compound; case; theory; remark; reaction energy with the products still adsorbed, referenced to the separated reactants [eV]; overall energy change of reaction from isolated reactants to isolated products [eV]; energy required to desorb the gaseous product [eV]
H-terminated Si(110) (one H per top-layer Si atom); reaction Si-H* + MoO2Cl2 → Si-Cl* + MoHO2Cl, 1.25 nm² of surface per supercell; HSE06-D3(BJ)//r2SCAN+rVV10; not checked against measurements; -0.12; 0.41; 0.54